Calculated properties

- BaTlBi (space group P3m1): r²SCAN+rVV10 net magnetic moment 0.00 μB/atom
- Cs₃AsTe₃ (space group P2₁3, No. 198): r²SCAN+rVV10 shear modulus 4 GPa, Young's modulus 11 GPa
- CsRb2TaTe4 (space group Pnma), temperature: 300: r²SCAN+rVV10 lattice thermal conductivity in its best direction at 300 K by the Boltzmann equation in r2SCAN 0.26 W/(m K), mean lattice thermal conductivity with one isotope of each element at 300 K by the Boltzmann equation in r2SCAN 0.25 W/(m K), share of the heat-carrying phonons' scattering that is by four-phonon collisions at 300 K by the Boltzmann equation in r2SCAN 14.9 %, free path beyond which half of the heat is carried at 300 K by the Boltzmann equation in r2SCAN 11.0 nm, lattice thermal conductivity along a at 300 K by the Boltzmann equation in r2SCAN 0.26 W/(m K), lattice thermal conductivity along b at 300 K by the Boltzmann equation in r2SCAN 0.25 W/(m K)
- MgSb₂Se₂S₂ (space group C2/m, No. 12), (101) surface: DFT-r2SCAN surface energy 0.15 J/m2
- ZrW2N4 (space group Pbcn), temperature: 300: Boltzmann equation in r²SCAN mean lattice thermal conductivity in r2SCAN at 300 K 26.1 W/(m K), lattice thermal conductivity in its worst direction at 300 K by the Boltzmann equation in r2SCAN 10.12 W/(m K), ratio of the best direction's lattice thermal conductivity to the worst's at 300 K by the Boltzmann equation in r2SCAN 3.66, mean width of the phonons, as a share of their frequency, at 300 K by the Boltzmann equation in r2SCAN 0.30 %, share of the lattice thermal conductivity that is tunnelling between modes at 300 K by the Boltzmann equation in r2SCAN 0.77 %
- Ir₃Ga₃Ge₄ (space group Im-3m, No. 229): DFT-r2SCAN ratio of the second-greatest to the greatest of the three principal plasma energies 1, share of sunlight that a flat surface absorbs 48 %, transmittance of daylight through a film 10 nm thick 45 %, plasmonic quality −ε1/ε2 at 633 nm 0.17, reflectance at 633 nm 46 %, contrast of the reflectance between polarisations at 633 nm 0 points
- Ba₇Ru₂O₁₂ (space group P2₁2₁2, No. 18), temperature: 300: Boltzmann equation in PET-MAD, on a structure that the potential relaxed and DFT didn't share of the lattice thermal conductivity that is tunnelling between modes at 300 K by the Boltzmann equation in a learned potential 54.28 %, share of the heat-carrying phonons' scattering that is by four-phonon collisions at 300 K by the Boltzmann equation in a learned potential 7.0 %, free path beyond which half of the heat is carried at 300 K by the Boltzmann equation in a learned potential 3.5 nm, lattice thermal conductivity along a at 300 K by the Boltzmann equation in a learned potential 0.69 W/(m K), lattice thermal conductivity along b at 300 K by the Boltzmann equation in a learned potential 0.76 W/(m K), lattice thermal conductivity along c at 300 K by the Boltzmann equation in a learned potential 0.58 W/(m K)
- Rb₃Te (space group Pnma, No. 62): DFT-r2SCAN (remark: the magnetic order is undecided) largest atomic moment 0.06 μB, magnetisation 0.04 T, size of the spin polarisation at Fermi level 48 %